Simulation summary

As2 Cs1 Mg3 P1 Zn1 (Pmm2) (-0.5% biaxial strain in the (010) plane) was studied in G0W0+BSE, where its optical transition energy (median) equals 4.378 eV.

Within PBEsol, Hf1 La2 Mg1 O6 (R3) (on the lattice of MgY2HfO6) is found to have an optical transition energy (median) of 8.424 eV.

aluminum tetraoxycarbide (Cmc21) (-0.5% uniaxial strain along [100]) was studied in PBEsol, where its optical transition energy (median) equals 8.797 eV, its strain energy equals 0.217 meV per atom and its longitudinal stress in uniaxial tension (+) or compression (−) equals -1.058 GPa.

chromium disulfide (Fmm2) was studied in r²SCAN+D3(BJ), where its optical transition energy (median) equals 2.908 eV.

Within r²SCAN+D3(BJ), 4H-SnS2 (P63mc) (-1% uniaxial strain along [11-20]) is found to have an optical transition energy (median) of 5.895 eV, a strain energy of 0.961 meV per atom and a longitudinal stress in uniaxial tension (+) or compression (−) of -1.304 GPa.

aluminum monoselenide (Pnnm) was studied in r²SCAN, where its optical transition energy (median) equals 5.504 eV.

chalcopyrite CuBSe2 (I-42d) (-3% biaxial strain in the (001) plane) was studied in r²SCAN, where its optical transition energy (median) equals 5.056 eV, its strain energy equals 14.92 meV per atom and its average in-plane normal stress (+ tensile, − compressive) equals -4.851 GPa.

Within PBEsol, PdGeS (Pca21) (+1.5% biaxial strain in the (010) plane, other dimensions held) is found to have an optical transition energy (median) of 2.038 eV, a strain energy of 6.808 meV per atom and an average in-plane normal stress (+ tensile, − compressive) of 4.336 GPa.

Within HSE06+BSE, Pb2AlTaO6 (Fm-3m) is found to have an optical transition energy (median) of 6.393 eV.

At1 O4 Y3 (P4/mmm) (on the lattice of La3O4At) was studied in r²SCAN, where its optical transition energy (median) equals 7.106 eV.

Within rev-vdW-DF2, molybdenum ditelluride (P-6m2) (at 2 GPa) is found to have an optical transition energy (median) of 2.966 eV.

Within rev-vdW-DF2, Bi2 Ge2 S5 (P-3m1) (-1.2% biaxial strain in the (0001) plane) is found to have an optical transition energy (median) of 2.625 eV, a strain energy of 2.415 meV per atom and an average in-plane normal stress (+ tensile, − compressive) of -1.300 GPa.

Cu1 N2 P1 (I-42d) (+2.4% biaxial strain in the (001) plane) was studied in r²SCAN, where its optical transition energy (median) equals 8.324 eV, its strain energy equals 8.718 meV per atom and its average in-plane normal stress (+ tensile, − compressive) equals 6.203 GPa.

Within PBEsol, CaTiP2O8 (C2/m) (+2.4% biaxial strain in the (100) plane) is found to have an optical transition energy (median) of 7.943 eV, a strain energy of 7.501 meV per atom and an average in-plane normal stress (+ tensile, − compressive) of 4.269 GPa.

silane (C2/c) (at 2 GPa) was studied in r²SCAN0 (remark: doubtful: the result may owe much to the strain of another method's geometry), where its optical transition energy (median) equals 10.96 eV.

tetragonal yttrium niobate (+2% biaxial strain in the (001) plane) was studied in PBEsol, where its optical transition energy (median) equals 7.769 eV and its average in-plane normal stress (+ tensile, − compressive) equals 6.159 GPa.

As2 Ba1 Ge1 O8 (C2/m) (+0.8% biaxial strain in the (001) plane) was studied in r²SCAN, where its optical transition energy (median) equals 10.71 eV, its strain energy equals 0.864 meV per atom and its average in-plane normal stress (+ tensile, − compressive) equals 1.528 GPa.

Within r²SCAN, Ba1 La2 O6 Pb1 (R-3) is found to have an optical transition energy (median) of 7.862 eV.

wolframite-type gallium tantalate (P2/c) was studied in r²SCAN, where its optical transition energy (median) equals 8.803 eV.

Within r²SCAN+rVV10, Hf1 S8 Sn1 Ti1 Zr1 (P2/m) is found to have an optical transition energy (median) of 4.069 eV.

C4 Hf1 Si3 (Amm2) (Amm2 order) was studied in PBEsol, where its optical transition energy (median) equals 5.207 eV.

Ge3 Se3 Sn1 Te1 (Amm2) (+2% biaxial strain in the (100) plane, other dimensions held) was studied in HSE06+BSE, where its optical transition energy (median) equals 1.886 eV.

Within r²SCANh, strontium chromate (Pnma) is found to have an optical transition energy (median) of 7.165 eV.

ε-molybdenum trioxide was studied in r²SCAN+rVV10, where its optical transition energy (median) equals 5.904 eV.